intermetallic Ti3Pt5 (P4/mmm), neutral point defect V_Pt (next to 5 Pt and 5 Ti), 32-atom cell, Pt-rich
functional: DFT-LDA
remark: doubtful: it includes the strain energy of another functional's geometry
E_f: 2.3 eV

Ga3In2P3S3 (Pm), neutral point defect V_P (next to 4 Ga), 33-atom cell, from the pure elements
functional: PET-OMat-S (machine-learned potential)
E_f: 3.1 eV

Cd4S3Te (Pm), neutral Cd vacancy (site 2 of 4), 32-atom cell, from the pure elements
functional: MACE-MPA-0 (machine-learned potential)
E_f: 2.2 eV

zinc tantalum nitride (ZnTa2N4) (Fd-3m), neutral point defect V_N, 28-atom cell, from the pure elements
functional: vdW-DF-cx
remark: doubtful: it includes the strain energy of another functional's geometry
E_f: 2.9 eV

intermetallic Ag5ZnIn (P4/mmm), neutral point defect V_Zn, 28-atom cell, from the pure elements
functional: DFT (PBEsol)
E_f: 0.8 eV

ordered ScPtGa1.5Al0.5 (Cm), neutral point defect V_Sc (next to 3 Al, 7 Ga and 3 Pt), 32-atom cell, from the pure elements
functional: DFT (r2SCAN)
E_f: 3.4 eV

scandium palladium antimonide (ScPd5Sb) (P4/mmm), neutral point defect Sc_Sb, 28-atom cell, from the pure elements
functional: AM05
remark: doubtful: it includes the strain energy of another functional's geometry
E_f: 0.2 eV

Hg3Zn5SSe7 (Pm), neutral Li interstitial, 32-atom cell, from the pure elements
functional: PET-MAD-S 1.6 (machine-learned potential)
E_f: -1.1 eV

SrLaRu2Si2 (P4mm), neutral Ru-on-La antisite, 24-atom cell, from the pure elements
functional: DFT (PBEsol)
E_f: 3.8 eV

LaBrI2 (P21/m), neutral point defect V_La, 32-atom cell, from the pure elements
functional: DFT (r2SCAN)
E_f: 9.7 eV

intermetallic MgTaRuIr (F-43m), neutral point defect Ir_Ru, 32-atom cell, from the pure elements
functional: SG4
remark: doubtful
E_f: -0.1 eV

intermetallic Rh4PtAl5 (P4/mmm), neutral point defect V_Rh (site 1 of 2), 40-atom cell, from the pure elements
functional: rev-vdW-DF2
remark: doubtful: it includes the strain energy of another functional's geometry
E_f: 1.8 eV

intermetallic FeCoGa (I4mm), neutral point defect Ga_Co, 27-atom cell, from the pure elements
functional: PET-OMat-S (machine-learned potential)
E_f: 0.9 eV

intermetallic Mg12In3Bi (P4/mmm), neutral point defect C_i, 32-atom cell, from the pure elements
functional: vdW-DF3-opt2
remark: doubtful: it includes the strain energy of another functional's geometry
E_f: 0.4 eV

Nb13Rh3 (Amm2), neutral Nb vacancy (site 5 of 7), 32-atom cell, Nb-rich
functional: DFT (r2SCAN)
E_f: 3.2 eV

RhLaSiN (P4/nmm), neutral point defect V_La, 32-atom cell, from the pure elements
functional: DFT (PBEsol)
E_f: 4.7 eV

iron nickel antimonide (FeNiSb6) (C2/m), neutral point defect V_Sb (site 3 of 4), 32-atom cell, from the pure elements
functional: PET-OMAD-S (machine-learned potential)
E_f: 2.5 eV

NbPtPd4 (Cmmm), neutral Nb vacancy, 36-atom cell, from the pure elements
functional: r2SCAN+D3(BJ)-ATM
remark: doubtful: it includes the strain energy of another functional's geometry
E_f: 2.8 eV

ZrTi3NbN5 (R3m), neutral Zr-on-Ti antisite (site 1 of 3), 40-atom cell, from the pure elements
functional: hybrid DFT (HSE06)
remark: doubtful: it includes the strain energy of another functional's geometry
E_f: -0.1 eV

Bi5SbS3Te6, neutral Bi-on-S antisite (site 2 of 3) in a sheet, 30-atom cell, from the pure elements
functional: DFT-LDA
remark: doubtful: it includes the strain energy of another functional's geometry
E_f: 1.2 eV

intermetallic Ag3Cu4 (P1), neutral point defect V_Cu (next to 5 Ag and 7 Cu), 35-atom cell, Cu-rich
functional: DFT (PBEsol)
E_f: 1.0 eV

magnesium zinc selenide (MgZn6Se7) (R3m), neutral point defect V_Se (site 2 of 7), 42-atom cell, from the pure elements
functional: DFT (r2SCAN)
E_f: 3.8 eV

AlYCO (P63mc), neutral point defect V_C, 32-atom cell, from the pure elements
functional: DFT-LDA
remark: doubtful: it includes the strain energy of another functional's geometry
E_f: 2.1 eV

Cd7ZnS8 (Imm2), neutral Cd vacancy (site 3 of 4), 32-atom cell, from the pure elements
functional: MACE-MPA-0 (machine-learned potential)
E_f: 2.1 eV